Simulation summary

crystal	space group	case	theory	remark	result
the gas-phase dissociation InCl3(NH3) → InCl2(NH3) + Cl	-	-	ωB97M-V//ωB97X-D3(BJ)	not checked against measurements	energy required to break the bond at T = 0 K 4.03 eV
tetragonal MoSi2	I4/mmm	silicon atoms randomly occupying molybdenum lattice sites, Mo-site fraction 37%, overall site fraction 12.2/100, no phonons, direction-averaged	LDA + Kubo-Greenwood on PBEsol geometries	not checked against measurements; the host has few or slow carriers, so it may be off severalfold; the lattice partly rebuilt itself on relaxing	electrical resistivity in the T → 0 limit 198 μΩ-cm; ratio of residual resistivity ρ_0 to defect content 16 μΩ cm per % of sites
InGaZnO4 quenched into the amorphous state at 270 K ps⁻¹	-	Zn atom (bonded to 4 O; 3.66 Å from the defect) at interstitial H (charge -1; as H on metal; nearest metals Ga at 1.8 Å, Zn at 1.8 Å, Zn at 2.0 Å, Ga at 2.7 Å and In at 3.5 Å)	HSE06 on r²SCAN geometries	such values missed their lab check; a learned potential made the glass; usually not the lowest form at this charge	⁶⁷Zn quadrupole coupling C_Q (eQV_zz/h) 19.0 MHz
free-standing (111) slab of polar orthorhombic (Pca21) ZrO2 with 5 cation layers	-	c-axis polarization, substitution of 2 F for one O on both sides of the slab (1 per side, cell area 46 Å²)	one-shot HSE06 on r²SCAN+rVV10 orbitals and geometries	not checked against measurements; it may have no barrier to the lower form; only metastable	ionization energy shift with respect to the bare film (referenced to the bulk band edge, average of both faces) 0.69 eV
cyclo[C(CH)CCCHCH]* on Si-terminated PtSi(011) (lattice axes b < a < c)	-	-	rev-vdW-DF2	-	closest C(ads)–Si(surf) contact 1.87 Å; closest C(ads)–Pt(surf) contact 2.11 Å; maximum C–H bond distance in the adsorbate 1.10 Å; maximum C-C bond length within the adsorbate 1.48 Å
cubic Rh	Fm-3m	{100}-microfaceted close-packed step (A step) on the (111) surface, unreconstructed, monatomic step, from vicinal (557), terrace width 13.1 Å	r²SCAN+rVV10 on rescaled PBEsol geometries	run without spin, though a magnetic state lies lower; such dipoles came out smaller than the few measured ones	step dipole per period along the edge (positive values lower the work function) 0.157 D
cubic Mo	Im-3m	substitutional Fe on the Mo site at the 1/2⟨111⟩ screw dislocation, slip vector 1/2⟨111⟩, line sense along ⟨111⟩, one defect per 8.1 Å of dislocation length	DFT-PBEsol	-	bulk value of the shortest Fe bond length 2.7 Å; Lowdin charge of Fe, bulk 0.50 e; Hirshfeld magnetic moment of Fe in the bulk 2.34 μ_B
wurtzite GaN	P63mc	interstitial oxygen atom (O_{i}), q = -2, defect density 1×10²⁰ cm⁻³, without phonon-carrier scattering, orientational average	r²SCAN + T-matrix and Boltzmann transport	this method missed its lab check on dopants that give free carriers; the defect's scattering is probably a little low	κ_L (300 K, boundary MFP 20 nm) 15.3 W/mK; κ_L (300 K, boundary MFP 100 nm) 30.9 W/mK; κ_L (300 K, boundary MFP 1000 nm) 54.2 W/mK
aqueous half-reaction [Fe(C4H4O6)(H2O)4]⁺ + e⁻ ⇌ [Fe(C4H4O6)(H2O)3] + H2O	-	ligand, in any protonation state: L-tartrate	ωB97M-V/SMD//B3LYP-D4 with no outer waters and a literature proton hydration energy	this method missed its lab check; the method's mean absolute error on like measurements is 0.49 V	standard electrode potential relative to the standard hydrogen electrode (SHE) 1.19 V
dried a-SiO2 with strained, exposed Si atoms and 1.4 free OH groups per nm²	-	C atom (in C6H10; bonded to 3 H and C; one of 2 alike) of reacted 3-hexyne (inserted into a surface Si-O bond), adsorbed at an areal density of 0.69/nm²	r²SCAN ΔSCF on r²SCAN+rVV10 geometries	not checked against measurements; one small patch, and a learned potential made the glass; the surface is metastable, as it has a lower form; other products may be lower	core-level C 1s binding-energy shift (relative to C bonded to 3 H and C in gaseous hexyne) -0.15 eV; initial-state part of the C 1s shift (relative to C bonded to 3 H and C in gaseous hexyne) 0.68 eV; final-state (screening) part of the C 1s shift (relative to C bonded to 3 H and C in gaseous hexyne) -0.83 eV
free pair of neutral chromium and bismuth atoms	-	lowest state identified, atoms colliding head-on, vs. initial relative kinetic energy	scalar-relativistic MP2	not checked against measurements; lacks spin-orbit coupling, which matters here; less sure, as one determinant describes the pair poorly	distance of closest approach at 100 eV 1.171 Å
the reaction AlH3(N(CH3)3)* → AlH3* + N(CH3)3* on Al/Ni-terminated NiAl(110) precovered with 2.4 acac per nm²	-	1.64 nm² cell, acac: acetylacetonate	harmonic transition-state theory on optB88-vdW//rev-vdW-DF2	the same calculation in rev-vdW-DF2 missed its lab check on clean surfaces' barriers; may be too fast, as any rise to the separated fragments isn't counted	base-10 logarithm of the forward reaction rate constant in s⁻¹ at 200 °C 8.9; base-10 logarithm of the forward reaction rate constant in s⁻¹ at 300 °C 9.7; base-10 logarithm of the forward reaction rate constant in s⁻¹ at 400 °C 10.4; log₁₀ of the reaction probability per gas-surface collision at 300 °C, without blocking by the layer 0.0
the aqueous reaction H2O2 + GeH2F(GeH3) → H2O + GeHF(OH)(GeH3)	-	undissociated molecules at 1 mol/L in pure water, no explicit solvent	PBE0-D3(BJ)/SMD//B3LYP-D4	checked against only a few measurements	reaction free energy at 25 °C -371.1 kJ mol⁻¹
gas-phase reaction Ti(OMe)4 + SiH4 → TiH(OMe)3 + SiH3(OMe)	-	-	CCSD(T)//PBE0-D3(BJ)	not checked against measurements	298 K reaction enthalpy 62.0 kJ mol⁻¹
amorphous indium gallium zinc oxide with an atomic ratio of In:Ga:Zn = 2:1:1	-	O atom (bonded to 2 In and 1 Ga at 1.83 to 2.17 Å), pristine, quenched model 7	DFT-r2SCAN	such values missed their lab check; a learned potential made the glass	¹⁷O quadrupole coupling constant (C_Q) 5.94 MHz; asymmetry parameter η of the electric field gradient tensor 0.59
V2H	I41/amd	r2SCAN structure	DFT-r2SCAN	-	ballistic conductance per unit area across the (001) plane 0.822 ×10¹⁵ S/m²; ballistic conductance per unit area across the (100) plane 1.06 ×10¹⁵ S/m²; ballistic conductance per unit area across the (110) plane 1.02 ×10¹⁵ S/m²; ballistic conductance per unit area across the (101) plane 0.955 ×10¹⁵ S/m²; ballistic conductance per unit area across the (111) plane 0.986 ×10¹⁵ S/m²